{"formula": "Na2Tl2PdO6", "sg": "C2/m", "xc": "r2SCAN shifted to the HSE06 gap", "lowest photon energy with direct absorption coefficient α_dir ≥ 1 μm⁻¹ [eV]": 3.36, "calculated absorption onset relative to the band gap [eV]": 0.61, "lowest photon energy with direct absorption coefficient α_dir ≥ 10 μm⁻¹ [eV]": 3.62, "α at 589 nm (direct transitions only) [per μm]": 0.00, "ideal solar cell efficiency for a 0.5 μm thick absorber with direct absorption only [%]": 1.7}
{"formula": "C₁₂H₂₀AuF₆N₄Sb", "sg": "P1̄", "xc": "r2SCAN+rVV10 shifted to the HSE06 gap", "lowest photon energy with direct absorption coefficient α_dir ≥ 1 μm⁻¹ [eV]": 4.44, "calculated absorption onset relative to the band gap [eV]": 0.10, "lowest photon energy with direct absorption coefficient α_dir ≥ 10 μm⁻¹ [eV]": 5.34, "α at 589 nm (direct transitions only) [per μm]": 0.00, "ideal solar cell efficiency for a 0.5 μm thick absorber with direct absorption only [%]": 0.0}
{"formula": "KTaF6", "sg": "P42/mcm", "xc": "r2SCAN shifted to the HSE06 gap", "lowest photon energy with direct absorption coefficient α_dir ≥ 1 μm⁻¹ [eV]": 8.71, "calculated absorption onset relative to the band gap [eV]": 0.08, "lowest photon energy with direct absorption coefficient α_dir ≥ 10 μm⁻¹ [eV]": 8.91, "α at 589 nm (direct transitions only) [per μm]": 0.00, "ideal solar cell efficiency for a 0.5 μm thick absorber with direct absorption only [%]": 0.0}
{"formula": "C₁₅H₁₅NO₄S", "sg": "P1̄", "xc": "r2SCAN+rVV10 shifted to the HSE06 gap", "lowest photon energy with direct absorption coefficient α_dir ≥ 1 μm⁻¹ [eV]": 4.14, "calculated absorption onset relative to the band gap [eV]": 0.20, "lowest photon energy with direct absorption coefficient α_dir ≥ 10 μm⁻¹ [eV]": 4.17, "α at 589 nm (direct transitions only) [per μm]": 0.00, "ideal solar cell efficiency for a 0.5 μm thick absorber with direct absorption only [%]": 0.0}
{"formula": "KNa₂Cl₃", "sg": "P3̄m1", "xc": "r2SCAN shifted to the HSE06 gap", "lowest photon energy with direct absorption coefficient α_dir ≥ 1 μm⁻¹ [eV]": 6.46, "calculated absorption onset relative to the band gap [eV]": 0.03, "lowest photon energy with direct absorption coefficient α_dir ≥ 10 μm⁻¹ [eV]": 7.14, "α at 589 nm (direct transitions only) [per μm]": 0.00, "ideal solar cell efficiency for a 0.5 μm thick absorber with direct absorption only [%]": 0.0}
{"formula": "CuBeF₅", "sg": "C2/c", "xc": "r2SCAN shifted to the HSE06 gap", "lowest photon energy with direct absorption coefficient α_dir ≥ 1 μm⁻¹ [eV]": 3.90, "calculated absorption onset relative to the band gap [eV]": 0.00, "lowest photon energy with direct absorption coefficient α_dir ≥ 10 μm⁻¹ [eV]": 3.96, "α at 589 nm (direct transitions only) [per μm]": 0.00, "ideal solar cell efficiency for a 0.5 μm thick absorber with direct absorption only [%]": 0.1}
{"formula": "SrZnOSe", "sg": "P212121", "xc": "r2SCAN shifted to the HSE06 gap", "lowest photon energy with direct absorption coefficient α_dir ≥ 1 μm⁻¹ [eV]": 3.43, "calculated absorption onset relative to the band gap [eV]": 0.06, "lowest photon energy with direct absorption coefficient α_dir ≥ 10 μm⁻¹ [eV]": 4.33, "α at 589 nm (direct transitions only) [per μm]": 0.00, "ideal solar cell efficiency for a 0.5 μm thick absorber with direct absorption only [%]": 1.6}
{"formula": "Ba8Ti3Nb4O24", "sg": "P3m1", "xc": "r2SCAN shifted to the HSE06 gap", "lowest photon energy with direct absorption coefficient α_dir ≥ 1 μm⁻¹ [eV]": 3.96, "calculated absorption onset relative to the band gap [eV]": 0.39, "lowest photon energy with direct absorption coefficient α_dir ≥ 10 μm⁻¹ [eV]": 4.36, "α at 589 nm (direct transitions only) [per μm]": 0.00, "ideal solar cell efficiency for a 0.5 μm thick absorber with direct absorption only [%]": 0.2}